Crystal & Symmetry & Functional & Result \\
\hline
rhombohedral Cu$_3$Ag & #166 & DFT (r2SCAN) & orbital-resolved DOS at E$_F$ for Cu 3d (eV⁻¹ per Cu atom) 0.094; orbital-resolved DOS at E$_F$ for Ag 4d (eV⁻¹ per Ag atom) 0.045 \\
tetragonal TiPdPtCu & #119 & DFT (r2SCAN) & average interband ε₂ between 800 and 2500 nm 22 \\
tetragonal BaMg$_{11}$ & #141 & DFT (r2SCAN) & shear modulus G 27.8 GPa; E 65.4 GPa; Poisson ratio 0.17; mass density 2.15 g/cc; bulk modulus B 33.5 GPa; universal anisotropy index (5G_V/G$_R$ + K$_V$/K$_R$ − 6) 0.06 \\
Fe3ZnSb8 & P2/m & DFT (r2SCAN) & antimony 5p occupation number per atom 3.4; E$_F$-referenced center of mass of the occupied Sb 5p partial DOS -3.22 eV \\
monoclinic Mn$_2$FeSe$_4$ & #12 & DFT (r2SCAN) & average Bader volume of Mn 11.3 Å3; average Bader volume of Fe 11.1 Å3; average Bader volume of Se 26.4 Å3 \\
tetragonal Pd$_2$CuSn & #123 & DFT (r2SCAN) & EFG V$_{zz}$ (Pd) -7.79 ×10²¹ V/m²; asymmetry parameter of the electric field gradient at Pd 0.46; Pd NQCC (absolute value) 124 MHz; highest Pd NQR frequency 35.9 MHz; EFG V$_{zz}$ (Cu) -4.89 ×10²¹ V/m²; asymmetry parameter of the electric field gradient at Cu 0.00 \\
triclinic C$_{16}$H$_{13}$N$_3$S & #2 & r2SCAN+rVV10 & average Bader volume of C 9.9 Å3; average Bader volume of H 5.9 Å3; average Bader volume of N 20.1 Å3; average Bader volume of S 26.2 Å3 \\
tetragonal Sr$_2$Pd$_3$Ga$_4$Al & #115 & DFT (r2SCAN) & elastic constant C$_{11}$ 111 GPa; elastic constant C$_{12}$ 48.3 GPa; elastic constant C$_{13}$ 76.1 GPa; elastic constant C$_{33}$ 107 GPa; elastic constant C$_{44}$ 30.7 GPa; elastic constant C$_{66}$ 17.6 GPa \\
orthorhombic KCe$_2$Cl$_4$F$_3$ & #65 & hybrid DFT (HSE06) & theoretical smallest direct gap 4.71 eV \\
monoclinic ScAsO$_3$ & #15 & r2SCAN + spin-orbit coupling & SOC-induced valence-band spin splitting 0.00 meV; valence-band spin-splitting constant 0.00 eV Å; conduction-band spin splitting 0.00 meV; SOC-induced spin-splitting parameter α (conduction band) 0.00 eV Å \\
trigonal BaSrCu$_2$P$_2$ & #164 & DFT (r2SCAN) & (ρλ)_max (worst transport axis) 278 ×10⁻¹⁶ Ω m² \\
tetragonal LaRuGeN & #129 & DFT (r2SCAN) & V/N 17.4 A^3/atom \\